Sn5S6Te4 in P3m1, -0.8% biaxial strain in the (0001) plane
functional: r2SCAN+D3(BJ)
remark: doubtful
total energy per atom referenced to zero strain: 1.237 meV atom⁻¹

BiIn in P4/nmm, #129, uniaxial [110] strain of +2%
functional: DFT (PBEsol)
total energy per atom referenced to zero strain: 1.817 meV atom⁻¹
σ_uniaxial (tensile > 0): 0.915 GPa

BaCr2O5 in Pmmn, +1.5% uniaxial strain along [001]
functional: MACE-MPA-0 (machine-learned potential)
total energy per atom referenced to zero strain: 0.533 meV atom⁻¹
σ_uniaxial (tensile > 0): 0.739 GPa

CuTi4Al5 in P4/mmm, +1.5% shear strain between [001] and [110]
functional: EAM (force field)
total energy per atom referenced to zero strain: 0.370 meV atom⁻¹
shear component of the stress tensor: 0.468 GPa

B5N3As2 in Cm, #8, +2% (001) biaxial strain
functional: GFN1-xTB (tight binding)
total energy per atom referenced to zero strain: 10.99 meV atom⁻¹
mean biaxial stress (tension positive): 9.797 GPa

Ge2Te5 in C2/m, #12, applied [100]–[010] shear of +5.4%
functional: DFT (r2SCAN)
total energy per atom referenced to zero strain: 4.032 meV atom⁻¹
shear component of the stress tensor: 0.716 GPa

Si3Ge7 in I-4m2, #119, uniaxial [100] strain of +1.6%
functional: DFT (PBEsol)
total energy per atom referenced to zero strain: 2.207 meV atom⁻¹
σ_uniaxial (tensile > 0): 2.090 GPa

Cs2MoI3Br3 in P-3m1, +2% biaxial strain in the (0001) plane
functional: PET-OMat-S (machine-learned potential)
total energy per atom referenced to zero strain: 2.226 meV atom⁻¹
mean biaxial stress (tension positive): 0.393 GPa

α-Bi2Se3, ε = +1% along [11-20], all other strain components zero
functional: GFN1-xTB (tight binding)
total energy per atom referenced to zero strain: 0.636 meV atom⁻¹
σ_uniaxial (tensile > 0): 0.781 GPa

SrCuO6I in P-31c, -3% biaxial strain in the (0001) plane
functional: DFT (PBEsol)
total energy per atom referenced to zero strain: 18.29 meV atom⁻¹
mean biaxial stress (tension positive): -7.180 GPa

In2GaAlO6 in Cm, +0.5% biaxial strain in the (010) plane
functional: SevenNet-0 (machine-learned potential)
total energy per atom referenced to zero strain: 0.459 meV atom⁻¹
mean biaxial stress (tension positive): 1.180 GPa

C14H4S12 in P-1, -2% biaxial strain in the (001) plane
functional: r2SCAN+D3(BJ)
total energy per atom referenced to zero strain: 0.800 meV atom⁻¹
mean biaxial stress (tension positive): -0.562 GPa

RhNiTi4 in P4/mmm, #123, -1% (001) biaxial strain
functional: PET-OMAD-S (machine-learned potential)
total energy per atom referenced to zero strain: 1.803 meV atom⁻¹
mean biaxial stress (tension positive): -1.939 GPa

L12 Pd3Ti in Pm-3m, #221, -1.2% (111) biaxial strain
functional: mBEEF
total energy per atom referenced to zero strain: 5.821 meV atom⁻¹
mean biaxial stress (tension positive): -5.176 GPa

Al10NiCo3Ti2 in Amm2, #38, ε = +1.6% along [010], all other strain components zero
functional: MACE-MPA-0 (machine-learned potential)
total energy per atom referenced to zero strain: 2.498 meV atom⁻¹
σ_uniaxial (tensile > 0): 3.527 GPa

stannite ZnCu2GeSe4, ε = +3% along [110], all other strain components zero
functional: PET-OMAD-S (machine-learned potential)
total energy per atom referenced to zero strain: 6.258 meV atom⁻¹
σ_uniaxial (tensile > 0): 3.094 GPa

C2H2N4O12 in P21/c, #14, +2.4% (010) biaxial strain, out-of-plane dimension fixed
functional: PET-OMat-S+D3(BJ) (machine-learned potential)
total energy per atom referenced to zero strain: 0.773 meV atom⁻¹
mean biaxial stress (tension positive): 0.342 GPa

Zn2Hg2S3Te in R3m, #160, +0.5% (11-20) biaxial strain
functional: Stillinger-Weber (force field)
total energy per atom referenced to zero strain: 0.412 meV atom⁻¹
mean biaxial stress (tension positive): 0.551 GPa

ZnNaCs2F6 in Fm-3m, #225, -1% (111) biaxial strain
functional: r2SCAN+SOC
total energy per atom referenced to zero strain: 0.830 meV atom⁻¹
mean biaxial stress (tension positive): -0.867 GPa

Mg2BaSi2O7 in C2/c, #15, uniaxial [100] strain of -2%
functional: PET-OMAD-S (machine-learned potential)
total energy per atom referenced to zero strain: 1.249 meV atom⁻¹
σ_uniaxial (tensile > 0): -1.514 GPa

Cd4MgS3Te2 in R3m, #160, uniaxial [0001] strain of -3%
functional: DFT (PBEsol)
total energy per atom referenced to zero strain: 4.880 meV atom⁻¹
σ_uniaxial (tensile > 0): -1.714 GPa

rutile VO2, uniaxial [110] strain of -0.75%
functional: MACE-MPA-0 (machine-learned potential)
total energy per atom referenced to zero strain: 0.533 meV atom⁻¹
σ_uniaxial (tensile > 0): -2.220 GPa

Cu3Au-type SnPd3, -1.5% (111) biaxial strain
functional: DFT-LDA
total energy per atom referenced to zero strain: 7.687 meV atom⁻¹
mean biaxial stress (tension positive): -5.513 GPa

Ni2CoMn in Pmmm, #47, +1.5% (001) biaxial strain
functional: MEAM (force field)
total energy per atom referenced to zero strain: 4.981 meV atom⁻¹
mean biaxial stress (tension positive): 4.639 GPa

GaZr5HfSb2 in Amm2, #38, -3% (001) biaxial strain, out-of-plane dimension fixed
functional: PET-OMAD-S (machine-learned potential)
total energy per atom referenced to zero strain: 30.69 meV atom⁻¹
mean biaxial stress (tension positive): -8.301 GPa

Al6In2AsPSb6 in Cm, #8, -4.5% (001) biaxial strain
functional: PET-OMat-S (machine-learned potential)
total energy per atom referenced to zero strain: 41.76 meV atom⁻¹
mean biaxial stress (tension positive): -5.125 GPa

Ca6LiNa2N3Se3 in C2/m, #12, +3% (100) biaxial strain, out-of-plane dimension fixed
functional: PET-MAD-S 1.6+D3(BJ) (machine-learned potential)
total energy per atom referenced to zero strain: 15.92 meV atom⁻¹
mean biaxial stress (tension positive): 4.084 GPa

Ti3PbO7 in P21/m, #11, ε = -3% along [100], all other strain components zero
functional: PET-MAD-S 1.6 (machine-learned potential)
total energy per atom referenced to zero strain: 7.617 meV atom⁻¹
σ_uniaxial (tensile > 0): -6.863 GPa

VNb15 in Cmmm, #65, applied [001]–[100] shear of +2.25%
functional: GFN1-xTB (tight binding)
total energy per atom referenced to zero strain: 1.321 meV atom⁻¹
shear component of the stress tensor: 1.112 GPa

Cu7Ni3 in C2/m, #12, +3% (010) biaxial strain
functional: EAM (force field)
total energy per atom referenced to zero strain: 7.702 meV atom⁻¹
mean biaxial stress (tension positive): 3.138 GPa

YNiAl3 in Pnma, +0.75% uniaxial strain along [010]
functional: PET-OMAD-S (machine-learned potential)
total energy per atom referenced to zero strain: 0.425 meV atom⁻¹
σ_uniaxial (tensile > 0): 1.048 GPa

Ti3Co5Al4 in Pmm2, +1.5% biaxial strain in the (010) plane
functional: PET-OMat-S (machine-learned potential)
total energy per atom referenced to zero strain: 4.337 meV atom⁻¹
mean biaxial stress (tension positive): 3.397 GPa